| Crystal | Case | Theory | Remark | Result |
|---|---|---|---|---|
| clean ruthenium (0001) surface | reaction MoO2Cl2 → MoO2Cl* + Cl* at a full inhibitor layer of (dimethylamino)trimethylsilane (bound by SiMe3(NMe2) → SiC5H14N* + ½ H2; 1.9 per nm²), 1.57 nm² supercell | optB88-vdW//r2SCAN+rVV10 | not checked against measurements; a lower path may exist; the inhibitors move aside, over an unknown barrier; the top may be a constrained point on the way into the layer | transition-state energy (relative to the separated reactants) -0.69 eV |
| non-crystalline SiCN hydrogenated to 39 at.% H (cell formula Si₃₆N₂₂C₂₈H₅₄) | reaction Si-CH3 + H2S → Si-SH + CH4 of one molecule with one Si-CH3 bond, one representative site, d(Si–C) = 1.86 Å, attacked Si bound to 2 N + 2 C, leaving C to 3 H + 1 Si, ∠Si–C–X = 110°, 111°, 112° | r2SCAN+rVV10 | barely checked against measurements; the glass is a bond-switching model; probably about 0.2 eV too low, to judge by coupled cluster on molecules | transition-state energy (relative to the free gas and the empty glass) 2.03 eV; activation barrier (from the molecule's lowest state beside the bond) 2.26 eV |
| bare W(110) | reaction MoCl5 → MoCl4* + Cl* at a full inhibitor layer of aniline (bound by aniline → C6H6N* + ½ H2; 2.0 per nm²), less one molecule per cell,, 1.48 nm² cell | rev-vdW-DF2//r2SCAN+rVV10 | not checked against measurements | transition-state energy (relative to the separated reactants) -6.43 eV; activation barrier (from the adsorbed state) 0.18 eV; shift of the transition-state energy by the inhibitor (inhibited less uninhibited surface, each at its best site) -0.29 eV; reaction energy (from the separated reactants to the adsorbed products) -6.75 eV |
| a-SiO₂ with a surface OH coverage of 4.1 per nm² | reaction [C4H11O2Si]* + Mo(CO)6 → [C4H11O2Si]Mo(CO)5* + CO at a full inhibitor layer of butyltrihydroxysilane (bound by Si(nBu)(OH)3 + H* → SiC4H11O2* + H2O; 2.8 per nm²), less one molecule per cell,, 1.45 nm² supercell | r2SCAN+rVV10 | not checked against measurements; one patch of a glass that a learned potential made; the slab has a lower form | transition-state energy (relative to the separated reactants) 0.55 eV; activation barrier (from the adsorbed state) 1.35 eV; reaction energy (from the separated reactants to the adsorbed products) 0.16 eV; reaction energy (from the separated reactants to the separated products) 0.17 eV |
| non-crystalline Si₃N₄ with 4.3 surface NH₂ and 4.3 surface NH per square nanometer | reaction [C5H7O2]* + MoOF4 → F* + [C5H7O2]MoOF3 at a full inhibitor layer of acetylacetone (enol) (bound by Hacac + NH2* → C5H7O2* + NH3; 3.4 per nm²), less one molecule per cell,, 1.16 nm² supercell | HSE06-D3(BJ)//r2SCAN+rVV10 | not checked against measurements; an unconfirmed saddle; its edge-sharing tetrahedra may be unusually reactive; one patch of a glass that a learned potential made; the slab has a lower form | transition-state energy (relative to the separated reactants) 1.32 eV; activation barrier (from the adsorbed state) 2.46 eV |
| clean molybdenum (110) surface | reaction [C6H5O]* + MoO2Cl2 → Cl* + [C6H5O]MoO2Cl* at a full inhibitor layer of phenol (bound by phenol → C6H5O* + ½ H2; 2.6 per nm²), 1.54 nm² supercell | optB88-vdW//r2SCAN+rVV10 | not checked against measurements; the top may be a constrained point on the way into the layer | transition-state energy (relative to the separated reactants) 0.30 eV |
| phosphosilicate glass with one P to eight Si (modelled as Si32P4O74) | reaction P=O + H2O → P(OH)-OH of one molecule with one P=O bond, at one 1.45 Å bond picked for a low transition state and for a low product, with the attacked P bonded to 4 O, and the double bond's O to 1 P | r2SCAN+rVV10 | barely checked against measurements; the glass is a bond-switching model; probably about 0.2 eV too low, to judge by coupled cluster on molecules | transition-state energy (relative to the free gas and the empty glass) 0.78 eV; activation barrier (from the molecule's lowest state beside the bond) 1.18 eV |
| a-Al₂O₃ with a surface OH coverage of 7.2 per nm² | reaction Mo(MeCp)(CO)2(NO) → Mo(MeCp)(CO)(NO)* + CO (Mo(MeCp)(CO)2(NO) = dicarbonyl(methylcyclopentadienyl)(nitrosyl)molybdenum) at a full inhibitor layer of (dimethylamino)trimethylsilane (bound by SiMe3(NMe2) + H* → SiC3H9* + C2H7N; 2.7 per nm²), less one molecule per cell,, 1.11 nm² supercell | HSE06-D3(BJ)//r2SCAN+rVV10 | not checked against measurements; from a constrained structure, not a true saddle; one patch of a glass that a learned potential made; the slab has a lower form; the true top may be higher | transition-state energy (relative to the separated reactants) -0.07 eV; activation barrier (from the adsorbed state) 0.86 eV; shift of the transition-state energy by the inhibitor (inhibited less uninhibited surface, each at its best site) -0.19 eV |